Formula	Space group	Case	Functional	Remark	Result	observed
ZrB2	P6/mmm	on the lattice of TiB2	PBEsol	-	phonon-limited resistivity at 300 K 2.6 μΩ cm	unstrained ZrB2 (AlB2 type, P6/mmm): resistivity 9.2 μΩ cm (293 K)
RbO₃I	No. 160	-	r²SCAN	doubtful	mean distance to the nearest neighbour 2.071 Å; mean distance from the I site to its 3 nearest neighbours 1.816 Å	-
NaCl-type hafnium carbide	-	-	PBEsol	-	electron-phonon coupling constant λ 0.177; electrons' mean free path at 300 K 24.22 nm	-
rock salt lithium chloride	-	-	GW (G₀W₀@LDA)	-	theoretical smallest direct gap 9.206 eV	band gap 9.4 eV (rock salt, mostly low-temperature values)